First-principles data

amorphous mixed oxide of indium, gallium and zinc in the atomic proportions 5:1:6, O atom (neighbours Zn at 1.96 Å (which has 5 O), Zn at 2.05 Å (4 O), In at 2.16 Å (6 O), In at 2.24 Å (5 O)), defect-free, quenched sample 1, 1 eV broadening, energy scale calibrated to ZnO's measured peak by r2SCAN with half a core hole (remark: not checked against measurements; a learned potential made the glass) => peak cross-section of the O K-edge absorption (1st of 3 peaks) 1.03 Mb, peak cross-section of the O K-edge absorption (2nd of 3 peaks) 1.08 Mb, peak cross-section of the O K-edge absorption (3rd of 3 peaks) 0.47 Mb
cyclo[CH(Si)CHCHCHCH] adsorbed on Sc/Si-terminated ScSi(010) (axes c < a < b) by rev-vdW-DF2 (remark: this method missed its lab check; some starts fell apart, so it may be short-lived) => formation energy (against SiH4(g), CH4(g) and H2(g)) 4.72 eV
H interstitial at the coincidence-site-lattice interface between NiAl(110) and O-terminated α-SiO2(0001) (quartz), one solute atom per 1.74 nm², matched at 15:8 surface cells, rotated by 30°, SiO2 strained by 2.9% and 0.8% by RPBE (remark: not checked against measurements; an idealized interface, with no sites tried inside the SiO2; the partner has distorted) => segregation energy from an interstitial site in bulk NiAl (negative if bound) (most stable site) -1.29 eV
β-Si3N4 (P63/m), Mg on Si's site next to a vacancy of N, on the N site with 3 Si neighbours at a mean 1.74 Å, net spin 1 μB at charge -2 and 0 μB at charge -3 by DFT-r2SCAN (remark: the pair isn't bound at some charges; this method missed its lab check) => transition level above valence band (-2/-3) 4.32 eV, transition level below conduction band (-2/-3) 0.67 eV
Si(110) covered with hydrogen except at the reacting site, band of the Si-H stretch of SiH3 bonded to Ge (2 modes per cell) at the reacting site after the step SiH4(g) → SiH3* + H* (at two bonded surface atoms (bare Ge and bare Ge)), 1.3 nm² cell by rev-vdW-DF2 (remark: not checked against measurements; the product may have lower forms) => infrared intensity (per cell, field normal to the surface) 32 km/mol
intermetallic MoSn2 (P6_222, hexagonal), r2SCAN structure by HSE06 + Boltzmann transport with a constant mean free path (remark: not checked against measurements) => transverse orbital magnetoresistance Δρ/ρ (averaged over three axes, with field times mean free path at 100 T nm) 1.8 %, transverse orbital magnetoresistance Δρ/ρ (averaged over three axes, with field times mean free path at 1000 T nm) 66 %, longitudinal orbital magnetoresistance Δρ/ρ (averaged over three axes, with field times mean free path at 100 T nm) 0.67 %, longitudinal orbital magnetoresistance Δρ/ρ (averaged over three axes, with field times mean free path at 1000 T nm) 18 %
organosilicate glass (SiCOH) with two methyl groups to three Si (modelled as Si27C18O45H54), reaction Si-O + HF → Si-F + H-O of one molecule with one Si-O bond, at one 1.64 Å bond picked for a low product, with the attacked Si bonded to 3 O and 1 C, and the leaving O to 2 Si at an angle of 134° to the bond by r2SCAN on r2SCAN+rVV10 geometries (remark: the same calculation in r2SCAN+rVV10 missed its lab check on reaction energies; the glass is a bond-switching model) => reaction energy (from the free gas and the empty glass, negative if favourable) -0.70 eV
reaction Al(Me-amd)(C2H5)2* → Al(C2H5)2* + Me-amd* on Al-terminated RuAl(100), Me-amd: N,N'-dimethylacetamidinate by optB88-vdW//rev-vdW-DF2 (remark: the same calculation in rev-vdW-DF2 missed its lab check) => activation barrier from the adsorbed reactant 0.58 eV, energy of the transition state relative to the gas-phase reactant -1.38 eV
amorphous Ga-Zn oxide (Ga:Zn = 2:1), O atom (bonded to 2 Ga at 1.84 to 1.89 Å), defect-free, quenched sample 2 by r2SCAN with semicore states (remark: such values missed their lab check; a learned potential made the glass) => quadrupole coupling C_Q of ¹⁷O 4.57 MHz
amorphous ternary oxide containing indium and zinc in a mole ratio of 1 to 1, O atom (neighbours Zn at 1.93 Å (which has 4 O), Zn at 1.97 Å (3 O), In at 2.21 Å (5 O), In at 2.49 Å (5 O); 2.77 Å from the defect) at an O vacancy holding one H (charge -1; as H on metal; the missing O was bonded to 2 In and 1 Zn; nearest metals In at 1.6 Å, In at 1.8 Å, Zn at 2.3 Å, In at 3.2 Å and In at 3.3 Å) by DFT-r2SCAN (remark: such values missed their lab check; a learned potential made the glass; the structure isn't a minimum in HSE06; it may ionize in a larger cell; metals trap two of the electrons, and in HSE06 such forms are almost never as stable as charge +1) => quadrupole coupling C_Q of ¹⁷O 2.73 MHz, field-gradient asymmetry η 0.23
gaseous WClBr4, name: tetrabromochlorotungsten by B2GP-PLYP-D3(BJ)//ωB97X-D3(BJ) (remark: not checked against measurements) => vertical ionization energy 8.09 eV, adiabatic ionization energy 8.03 eV, vertical electron affinity 3.05 eV, adiabatic electron affinity 3.30 eV, anion vertical detachment energy 3.38 eV
clean Ru(0001), reaction HfCp(NMe2)3 → C11H22HfN3* + H* (by C-H scission; HfCp(NMe2)3 = (cyclopentadienyl)tris(dimethylamido)hafnium) at a full inhibitor layer of methanesulfonic acid (bound by MeSO3H → CH3SO3* + ½ H2; 5.7 per nm²), less one molecule per cell,, 1.57 nm² cell by rev-vdW-DF2//r2SCAN+rVV10 (remark: not checked against measurements; a product has no bond to the surface, and might desorb; the inhibitors move aside, over an unknown barrier) => reaction energy (from the separated reactants to the adsorbed products) -0.84 eV
unimolecular decomposition of PbOF2(g) to PbOF(g) and F(g) by ωB97M-V//ωB97X-D3(BJ) (remark: not checked against measurements) => bond dissociation energy at 0 K 2.16 eV
gas-phase reaction MgCl(NEtMe) → MgCl + NEtMe by ωB97M(2)//PBE0-D3(BJ) (remark: not checked against measurements) => bond dissociation enthalpy at 298 K 280.1 kJ/mol
amorphous mixed oxide of indium, gallium and zinc in the atomic proportions 2:1:1, Zn atom (bonded to 4 O; 1.80 Å from the defect) at an O vacancy (charge +2; the missing O was bonded to 2 In and 2 Zn; nearest metals Zn at 1.8 Å, Zn at 2.1 Å, In at 2.3 Å, In at 2.7 Å and Ga at 3.3 Å) by HSE06 on r2SCAN geometries (remark: such values missed their lab check; a learned potential made the glass; includes a lasting rearrangement of the glass) => quadrupole coupling C_Q of ⁶⁷Zn -30.1 MHz
amorphous InGaZnO4 (cooled at 270 K/ps), Zn atom (bonded to 4 O; 1.85 Å from the defect) at an O vacancy (charge +2; the missing O was bonded to 1 In and 2 Zn; nearest metals Zn at 1.9 Å, Zn at 2.3 Å, In at 2.4 Å, Zn at 3.3 Å and In at 3.3 Å) by DFT-r2SCAN (remark: not checked against measurements; a learned potential made the glass; without the cell's charged background, about 0.2 eV higher per unit of positive charge; with the core hole its sign may differ) => initial-state Zn 1s binding-energy shift (relative to its element's mean in the defect-free film) 0.29 eV, initial-state Zn 1s binding-energy shift (relative to the same atom without the defect) 0.21 eV
unsupported 8-cation-layer (100) slab cleaved from ferroelectric o-ZrO2 (Pca21), polar axis c, bare by r2SCAN+rVV10 (remark: not checked against measurements) => polar displacement in the film's middle as a share of the bulk's (along the bulk's direction) 87 %, polar displacement of the cations relative to the anions in the film's middle (in-plane magnitude) 0.252 Å, polar displacement of the cations relative to the anions in the film's middle (out-of-plane magnitude) 0.000 Å
C54 titanium disilicide, point defect Si_Ti by RPBE (remark: not checked against measurements) => relaxation volume 1.2 Å³, slope of the formation energy with tensile biaxial strain in the (001) plane 44 meV/%, slope of the formation energy with tensile strain under uniaxial stress along [100] 43 meV/%
amorphous ternary oxide containing indium and gallium in a mole ratio of 1 to 1, O atom (bonded to 4 In at 2.12 to 2.42 Å), defect-free, quenched sample 4 by LAK on r2SCAN geometries (remark: such values missed their lab check; a learned potential made the glass) => quadrupole coupling C_Q of ¹⁷O 1.66 MHz
gas-phase ion-pair formation e⁻ + 4-ClC6H4NH2 → C6H5ClN⁺ (SMILES [NH]c1ccc(Cl)cc1) + H⁻ + e⁻, parent molecule: 4-chloroaniline by ωB97M-V//ωB97X-D3(BJ) (remark: not checked against measurements) => thermochemical threshold energy at 0 K 10.97 eV
gas-phase reaction Al(CH3CH(CH2)CH3)2(iPr-amd) → AlH(CH3CH(CH2)CH3)(iPr-amd) + CH3C(CH2)CH3, iPr-amd: N,N'-diisopropylacetamidinate by ωB97M-V//PBE0-D3(BJ) (remark: this method missed its lab check) => reaction enthalpy at 298 K 108.6 kJ/mol
amorphous WO3 with one added Al atom, charge +3, mean over cells' lowest sites by DFT-r2SCAN (remark: this method missed its lab check; a learned potential made the glass) => distance from Al to its nearest atom 1.77 Å
the reaction SiI3OCH(CH2N(CH3)2)(CH3)* → SiI2OCH(CH2N(CH3)2)(CH3)* + I* on Si-terminated NiSi2(111) by rev-vdW-DF2 => Si-I distance in the transition state (breaking bond) 2.92 Å, magnitude of the transition state's imaginary frequency (rigid slab) 47 cm-1, net Bader charge on the adsorbate in the transition state -0.53 e, zero-point correction to the forward barrier -0.03 eV
the gas-phase reaction CoCp(CO) + Si(CH3)(OSiH3)3 → Co(Si(OSiH3)3)(CH3)Cp(CO), second reactant: a molecular model of a methyl; surface modeled: a low-k organosilicate by transition-state theory with Eckart tunneling on ωB97M-V//ωB97X-D3(BJ) (remark: not checked against measurements; another of the model's groups binds in the highest saddle, which may lie too low; needs a change of spin, so may be far slower; a path in another spin may be far faster) => log10 of the reaction probability per collision (100 °C, singlet path, high-pressure limit) -17.3, log10 of the reaction probability per collision (200 °C, singlet path, high-pressure limit) -15.4, log10 of the reaction probability per collision (300 °C, singlet path, high-pressure limit) -14.2, log10 of the reaction probability per collision (400 °C, singlet path, high-pressure limit) -13.3
aqueous-phase rupture of the Si–Ge linkage in SiH2(GeH3)-GeH3, a cluster mimicking SiGe, by OH⁻ in the presence of N(CH3)4⁺, 3 further explicit waters, etchant at 1 mol/L, its parts already together, associative path by r2SCAN-D4/SMD//B3LYP-D4 (remark: this method missed its lab check; a structure keeps a stray imaginary mode; the vibrations don't confirm a saddle; ωB97M-V's barriers for Ge and SiGe are far above those from measured etch rates) => Gibbs energy barrier at 25 °C (largest rise from the reactants or any minimum reached first) 50.0 kJ/mol, log10 of the Eyring rate per bond in s⁻¹ (25 °C, 1 mol/L of preassociated etchant) 4.0
dissociation of gas-phase NHCl2 on electron capture into neutral H and a loose fragment complex of overall formula NCl2⁻ by PBE0-D3(BJ)//ωB97X-D3(BJ) (remark: not checked against measurements) => thermochemical threshold energy at 0 K 1.15 eV
ZrCl3(PH3)⁻ + Cl dissociation channel of isolated ZrCl4(PH3)⁻ by ωB97M-V//ωB97X-D3(BJ) (remark: not checked against measurements) => dissociation energy at 0 K 4.87 eV
fcc Rh(111)/Ir(111) bimetal junction with fcc Ir, listed from the bottom up, strained by up to 0.6%, close-packed rows parallel by DFT-PBEsol (remark: the same calculation in r2SCAN missed its lab check; an idealized interface) => work of adhesion (between the lower Rh and the upper Ir) 5.18 J/m²
Pbca-HfO2 (antipolar orthorhombic polymorph), clamped to the polar phase's (011) plane at +3% biaxial strain, in its own lowest orientation by DFT-r2SCAN (remark: not checked against measurements) => shortest edge of the pseudocubic cell 5.014 Å, middle edge of the pseudocubic cell 5.091 Å, longest edge of the pseudocubic cell 5.404 Å
gaseous RuEt(CO), name: carbonyl(ethyl)ruthenium by binary-encounter-Bethe (BEB) theory on Hartree-Fock orbitals with an ωB97M-V threshold (remark: not checked against measurements; Hartree-Fock's electronic state may differ from DFT's) => electron-impact ionization rate coefficient (Maxwellian electrons, kT = 2 eV) 6.9e-16 m³/s, electron-impact ionization rate coefficient (Maxwellian electrons, kT = 3 eV) 4.3e-15 m³/s, electron-impact ionization rate coefficient (Maxwellian electrons, kT = 5 eV) 2.3e-14 m³/s, electron-impact ionization rate coefficient (Maxwellian electrons, kT = 10 eV) 1.1e-13 m³/s
2×1-reconstructed Si(001), otherwise H-terminated, reaction SiH2Cl2(g) → SiH2Cl* + Cl* (dissociative adsorption; SiH2Cl goes to the Ge atom and Cl to the Si atom) at the two atoms of one dimer (bare Si and bare Ge), 2.36 nm² cell by transition-state theory on rev-vdW-DF2//r2SCAN+rVV10 (remark: r2SCAN+rVV10 missed its lab check on barriers) => log10 of the rate of crossing the barrier in s⁻¹ (from the gas at 1 Torr, per free site, 400 °C) 2.2, log10 of the rate of crossing the barrier in s⁻¹ (from the gas at 1 Torr, per free site, 600 °C) 2.0, log10 of the rate of crossing the barrier in s⁻¹ (from the gas at 1 Torr, per free site, 800 °C) 1.9, log10 of the rate of crossing the barrier in s⁻¹ (from the gas at 1 Torr, per free site, 1000 °C) 1.9, log10 of the rate constant of crossing the barrier in s⁻¹ (from the adsorbed state, 400 °C) 10.5, log10 of the rate constant of crossing the barrier in s⁻¹ (from the adsorbed state, 600 °C) 10.8
a free-standing (101) film of 8 cation layers cut from polar orthorhombic (Pca21) Hf0.5Zr0.5O2, polar axis c, Hf and Zr in alternate planes, with 2 H2O taken up on each face and 1 × (H⁺ taken off on the positive face and H⁺ added on the negative face) per 37 Å² cell by r2SCAN+rVV10 (remark: not checked against measurements; sensitive to the arrangement of H; the k-mesh can miss a band edge) => electron affinity (from the bulk band edge, polarization's positive face) 2.28 eV, electron affinity (from the bulk band edge, polarization's negative face) 1.02 eV